Calculated properties

formula & case & method & remark & O–Si bond length [Å] & length of the O-V bond to the adsorbed species [Å] \\
\hline
hydroxylated α-cristobalite SiO2(101) (single silanols, 4.9 OH/nm²) & surface O atom (bonded to Si, and to V of the adsorbate; 0.4 Å below the adsorbate-free surface's top heavy atom) beside the adsorbed product of the step O-H* + VCl4 → O-VCl3* + HCl, coverage 0.61 per nm² & r²SCAN+rVV10 & the product may have lower forms & 1.64 & 1.73 \\